Within r2SCAN+rVV10, ordered Rb₃AuI₀.₅Cl₁.₅ (C2/m) is found to have a mean Bader atomic volume of rubidium of 29.3 Å^3, a mean Bader atomic volume of gold of 52.4 Å^3, a mean Bader atomic volume of iodine of 59.0 Å^3 and a mean Bader atomic volume of chlorine of 40.8 Å^3.